Simulation summary

[PET-OMat-S (machine-learned potential)] La4Ti3O12 (R-3), Te at the Ti position (site 1 of 2), site fraction 1/6: substitution energy = 7.58 eV
[rVV10] Fe2Ga2S5 (P-3m1) (remark: not the ground state): density of states within about 0.2 eV of the Fermi level = 0.840 states/eV per atom, spin polarisation near the Fermi level = -63.12 %, largest spin moment on one atom = 3.205 μB